Computed values

Q: What does r2SCAN ΔSCF give for an Al atom (bonded to 1 C at 2.17 Å, 5 Ti at 2.90 to 3.06 Å and 1 Hf at 3.33 Å; bonded to the added C; in the electrode's outer plane) at C on O's site (0.4 Å outside the electrode's outer plane) in a stack of amorphous HfO2 between Ti3AlC(001) electrodes (remark: atoms' shifts narrowly missed their lab check; one small model of the interface; includes a wider rearrangement of the stack; atoms move off their sites; the stack's own moments are left out)?
A: The Al 2p XPS peak position in binding energy (E_F = 0, calibrated to one measured peak) is 72.60 eV.

Task: estimate the HSE06 ΔSCF result for an added Al atom (bonded to 5 O at 1.72 to 1.95 Å; 0.2 Å into the amorphous SiO2 from the interface) at an O vacancy with 2 Al in place of Zr and Hf beside it (charge -2; 0.8 Å into the orthorhombic Hf0.5Zr0.5O2 from the interface) in a stack of (100)-oriented orthorhombic Hf0.5Zr0.5O2 on amorphous SiO2 (remark: atoms' shifts narrowly missed their lab check; one small model of the interface; the alloy is an ordered stand-in; includes a wider rearrangement of the stack; atoms move off their sites).
Answer: core-level Al 2p binding energy (from the valence band maximum of orthorhombic Hf0.5Zr0.5O2, calibrated to one measured line) 71.16 eV